Simulation summary

[r2SCAN] orthorhombic NbFe2B4 in Immm: Vzz(Nb) = -4.92 ×10²¹ V/m², Nb-site field-gradient asymmetry parameter = 0.75, Nb NQCC (absolute value) = 38.1 MHz, Nb NQR frequency ν_NQR (highest line) = 6.04 MHz, Vzz(Fe) = -5.72 ×10²¹ V/m², Fe-site field-gradient asymmetry parameter = 0.54